Computed values

Calculations on OsAsSb in Pmn21, #31 with PBEsol yield a volume of 19 Å³/atom.
Calculations on B2NP in P-4m2, #115 (pressurized to 6 GPa) with PET-OMAD-S (machine-learned potential) yield a volume of 8 Å³/atom.
With PET-MAD-S 1.6 (machine-learned potential), we obtain for AgTe2S in Cm, #8 a volume of 27 Å³/atom.
Calculations on Y2ScRh3Ni3In3 in Imm2, #44 (under biaxial strain of +1% in the (010) plane) with HSE12s yield a volume of 17 Å³/atom.
Calculations on Hf3Sb2 in R-3m with MACE-MPA-0 (machine-learned potential) yield a volume of 24 Å³/atom.
Calculations on Na2MgSnSe4 in I-4, #82 (pressurized to 1.5 GPa) with AM05 yield a volume of 27 Å³/atom.
Calculations on CsYTlInI6 in R3, #146 with PET-OMat-S (machine-learned potential) yield a volume of 52 Å³/atom.
Calculations on Na3TeO3F3 in R3, #146 with r²SCAN yield a volume of 13 Å³/atom.
With PBEsol, we obtain for Mo2Ag2Cu in I4mm, #107 (pressurized to 8 GPa) a volume of 14 Å³/atom.
With r²SCAN, we obtain for CsKBe2Br6 in Cm, #8 a volume of 32 Å³/atom.
Calculations on AgMg2InO4 in I-42m, #121 with r²SCAN yield a volume of 14 Å³/atom.
With r2SCAN+rVV10, we obtain for Sn2MgO2Cl2 in C2/m, #12 a volume of 20 Å³/atom.
With PBEsol, we obtain for CuPt-ordered Ga2AsSb in R3m a volume of 26 Å³/atom.
With vdW-DF3-opt1, we obtain for TaSi5C6 in P3m1, #156 a volume of 11 Å³/atom.
Calculations on Ca4TeSeF4 in Cmmm, #65 (under biaxial strain of +2% in the (001) plane) with r²SCAN yield a volume of 19 Å³/atom.
Calculations on MgZrN2 in R-3m (at 10 GPa) with PBEsol yield a volume of 11 Å³/atom.